1. clean NiSi(010) surface (indexed in Pnma with b as the shortest axis), O atom (in OH; bonded to H, and to Si of the surface; donating an H bond to O) of reacted H2O2 (split into 2 × OH (on Si)), adsorbed at a surface density of 0.89 × 10¹⁴ per cm²: PBEsol ΔSCF on r2SCAN+rVV10 geometries (remark: its lab check passed, but had no case like this; the thin slab distorts; the surface is metastable, as it has a lower form; other products may be lower) O 1s core-level binding energy relative to E_F (calibrated against one experimental peak) 531.21 eV
2. α-Al2O3 (0001) (hydroxylated, bridging OH: 15.3 nm⁻²), surface O atom (bonded to H and Al, and to B of the adsorbate; donating an H bond to O; 0.6 Å above the adsorbate-free surface's top heavy atom) beside intact adsorbed BBr3, adsorbed at a surface density of 0.73 × 10¹⁴ per cm²: HSE06 ΔSCF on r2SCAN+rVV10 geometries (remark: its lab check passed, but had no case like this; a bond of the surface opens) O 1s XPS peak position on a binding-energy scale zeroed at the adsorbate-free surface's vacuum level and calibrated with one measured line 536.83 eV, binding energy offset of the oxygen 1s photoemission peak from the substrate's own peak 2.67 eV
3. hydroxyl-terminated wurtzite ZnO(0001) with bridging OH at a surface density of 5.6 nm⁻², O atom (in C2F3O2; bonded to C, and to Zn of the surface; one of 2 alike) of the adsorbed product of the step OH* + CF3COOH → O2CCF3* + H2O, adsorbed at a surface density of 0.92 × 10¹⁴ per cm²: PBEsol ΔSCF on r2SCAN+rVV10 geometries (remark: its lab check passed, but had no case like this; the slab has an unscreened polarization field; the slab's own field lowers the top's lines by roughly 0.2 eV against the substrate's; the product may have lower forms) O 1s XPS peak position on a binding-energy scale zeroed at the adsorbate-free surface's vacuum level and calibrated with one measured line 535.68 eV, binding energy offset of the oxygen 1s photoemission peak from the substrate's own peak 2.15 eV
4. a-SiO2 with OH coverage of 4.1 nm⁻², surface O atom (bonded to Si, and to S of the adsorbate; accepting an H bond from O; 0.9 Å below the adsorbate-free surface's top heavy atom) beside reacted SO2 (inserted into a surface Si-O bond), adsorbed at a surface density of 0.69 × 10¹⁴ per cm²: HSE06 ΔSCF on r2SCAN+rVV10 geometries (remark: its lab check passed, but had no case like this; one small patch, and a learned potential made the glass; the surface is metastable, as it has a lower form; other products may be lower) O 1s XPS peak position on a binding-energy scale zeroed at the adsorbate-free surface's vacuum level and calibrated with one measured line 538.83 eV, binding energy offset of the oxygen 1s photoemission peak from the substrate's own peak 0.66 eV
5. bare Cu(111) surface, O atom (in O2; bonded to O, and to Cu of the surface) of reacted O3 (split into O2 (on Cu) and O (on Cu)), adsorbed at a surface density of 1.14 × 10¹⁴ per cm²: r2SCAN ΔSCF on r2SCAN+rVV10 geometries (remark: other products may be lower) O 1s core-level binding energy relative to E_F (calibrated against one experimental peak) 529.86 eV
6. clean m-HfO2(001), O atom (bonded to C, and to Hf of the surface; accepting an H bond from O) of intact adsorbed acetylacetone (enol), adsorbed at a surface density of 0.95 × 10¹⁴ per cm²: HSE06 ΔSCF on r2SCAN+rVV10 geometries (remark: its lab check passed, but had no case like this; the surface is metastable, as it has a lower form; at best metastable, as a reacted form is lower; a bond of the surface opens) O 1s XPS peak position on a binding-energy scale zeroed at the adsorbate-free surface's vacuum level and calibrated with one measured line 537.37 eV, binding energy offset of the oxygen 1s photoemission peak from the substrate's own peak 1.32 eV
7. (2×2)-O_fcc/Ir(111) at θ_O = 0.25, surface O atom (bonded to Ir, and to C and Ga of the adsorbate; 1.0 Å above the adsorbate-free surface's top heavy atom) beside reacted GaEt3 (split into C2H5Ga (on Ir and O), C2H5 (on O) and C2H5 (on Ir)), adsorbed at a surface density of 0.98 × 10¹⁴ per cm²: RPBE ΔSCF on r2SCAN+rVV10 geometries (remark: its lab check passed, but had no case like this; other products may be lower) O 1s core-level binding energy relative to E_F (calibrated against one experimental peak) 530.64 eV
8. bare Co(0001) surface, O atom (bonded to C; one of 3 alike) of intact adsorbed Mo(CO)6, adsorbed at a surface density of 1.19 × 10¹⁴ per cm²: PBEsol ΔSCF on r2SCAN+rVV10 geometries (remark: its lab check passed, but had no case like this; at best metastable, as a reacted form is lower; a charge-transfer final state, so the main line may lie higher) O 1s core-level binding energy relative to E_F (calibrated against one experimental peak) 532.42 eV
9. Ru(0001) surface with a monolayer of hydrogen adsorbed at fcc hollow sites, O atom (in CH3O; bonded to C, and to 3 Ru of the surface) of reacted HCHO (turned into CH3O (with H from the slab, on Ru)), adsorbed at a surface density of 0.99 × 10¹⁴ per cm²: PBEsol ΔSCF on r2SCAN+rVV10 geometries (remark: other products may be lower) O 1s core-level binding energy relative to E_F (calibrated against one experimental peak) 531.66 eV
10. a-InGaZnO4 with OH coverage of 6.9 nm⁻², O atom (bonded to C) of intact adsorbed CO, adsorbed at a surface density of 0.86 × 10¹⁴ per cm²: HSE06 ΔSCF on r2SCAN+rVV10 geometries (remark: its lab check passed, but had no case like this; one small patch, and a learned potential made the glass; the surface is metastable, as it has a lower form; at best metastable, as a reacted form is lower; a bond of the surface opens) O 1s XPS peak position on a binding-energy scale zeroed at the adsorbate-free surface's vacuum level and calibrated with one measured line 536.30 eV, binding energy offset of the oxygen 1s photoemission peak from the substrate's own peak 1.76 eV
11. bare TiN(100), O atom (bonded to H and C, and to Ti of the surface; donating an H bond to N) of intact adsorbed iPrOH, coverage 0.86 per nm²: RPBE ΔSCF on r2SCAN+rVV10 geometries (remark: its lab check passed, but had no case like this; the hole is probably overscreened in this small cell) O 1s core-level binding energy relative to E_F (calibrated against one experimental peak) 534.09 eV
12. AlN(0001) with three OH and one H2O per four outermost Al atoms, one on each, surface O atom (bonded to H and Al, and to Hf of the adsorbate; donating an H bond to Cl; 0.1 Å below the adsorbate-free surface's top heavy atom; one of 3 alike) beside intact adsorbed HfCl4, adsorbed at a surface density of 1.00 × 10¹⁴ per cm²: r2SCAN ΔSCF on r2SCAN+rVV10 geometries (remark: its lab check passed, but had no case like this; the slab has an unscreened polarization field; the surface is metastable, as it has a lower form; the slab's own field lowers the top's lines by roughly 0.55 eV against the substrate's; at best metastable, as a reacted form is lower; a bond of the surface opens) O 1s XPS peak position on a binding-energy scale zeroed at the adsorbate-free surface's vacuum level and calibrated with one measured line 536.58 eV
13. clean p(2×2)-reconstructed Si0.5Ge0.5(100) surface with asymmetric dimers, O atom (in ClMoO2; bonded to Mo) of reacted MoO2Cl2 (split into ClMoO2 (on Ge and Si) and Cl (on Si)), adsorbed at a surface density of 0.82 × 10¹⁴ per cm²: r2SCAN ΔSCF on r2SCAN+rVV10 geometries (remark: its lab check passed, but had no case like this; one random arrangement of the alloy; other products may be lower; less sure, as electrons probably drifted into a level that the hole pulls down) O 1s XPS peak position on a binding-energy scale zeroed at the adsorbate-free surface's vacuum level and calibrated with one measured line 535.76 eV
14. gaseous isopropoxodimethylgallium (GaMe2(OiPr)), O atom (bonded to C and Ga), isolated molecule: RPBE ΔSCF on r2SCAN+rVV10 geometries (remark: its lab check passed, but lacked some of these elements) vacuum-referenced O 1s core-level binding energy calibrated against one experimental peak 536.37 eV, XPS chemical shift of O 1s vs. O bonded to 2 H in H2O(g) -3.53 eV
15. bare Mo(110) surface, O atom (bonded to 3 Mo of the surface) of reacted SOCl2 (split into S (on Mo), O (on Mo) and 2 × Cl (on Mo)), adsorbed at a surface density of 0.89 × 10¹⁴ per cm²: PBEsol ΔSCF on r2SCAN+rVV10 geometries (remark: other products may be lower) O 1s core-level binding energy relative to E_F (calibrated against one experimental peak) 530.48 eV
16. gaseous acetic acid (AcOH), O atom (bonded to H and C), isolated molecule: RPBE ΔSCF on r2SCAN+rVV10 geometries vacuum-referenced O 1s core-level binding energy calibrated against one experimental peak 540.01 eV, XPS chemical shift of O 1s vs. O bonded to 2 H in H2O(g) 0.11 eV